{"formula": "Cs2AgInBr2Cl4", "sg": "I4/mmm, No. 139", "xc": "MACE-MPA-0 (machine-learned potential)", "shear modulus (VRH average) [GPa]": 8.40, "Young's modulus (Voigt–Reuss–Hill average) [GPa]": 21.85, "Γ-point frequency of the computational cell's topmost phonon branch [cm^-1]": 231.8, "Poisson's ratio (Hill)": 0.300, "polycrystalline longitudinal sound velocity [km/s]": 2.699, "speed of sound (shear waves, polycrystal) [km/s]": 1.442}
{"formula": "Pt3TeSe5", "sg": "P3m1, No. 156", "case": "substitutional Ga on the Pt site (site 2 of 3), 1/12 substitution", "xc": "PET-MAD-S 1.6 (machine-learned potential)", "remark": "doubtful: it includes the strain energy of another functional's geometry", "ΔE_sub [eV]": -0.09}
{"formula": "ZrSn2S6", "case": "substitutional Sb on the Sn site in a sheet, 1/6 substitution", "xc": "DFT-PBE", "remark": "doubtful", "net spin magnetization integrated over the cell [Bohr magnetons]": 0.484, "highest spin moment of any atom [Bohr magnetons]": 0.044}
{"formula": "Fe2AsI", "sg": "P-6m2", "xc": "DFT-PBE", "remark": "doubtful: it includes the strain energy of another functional's geometry", "formation energy from the elements [eV per atom]": 0.23}